DFT results

* HCl/Ge(100) at a coverage of 0.8 HCl per nm² (starting from the clean p(2×2) buckled-dimer surface), recoil ejection of GeCl from the surface, one run with GeCl recoiling as a unit at an initial 6.716 eV along the outward normal, bound to the surface by 3 Ge–Ge bonds, its Ge starting 2.04 Å below the uppermost atom, 1.28 nm² supercell at 0 K: r2SCAN molecular dynamics peak restoring force on the GeCl group 3.21 eV/Å, increase in GeCl height at maximum force F_max 0.950 Å, polar angle of the GeCl flight direction upon escape from the surface 38 degrees, lateral center-of-mass kinetic energy of GeCl upon detachment from the surface 0.29 eV, KE_rot + KE_vib of GeCl as it clears the surface 0.11 eV, total kinetic energy of the slab atoms at the moment the GeCl comes clear 0.44 eV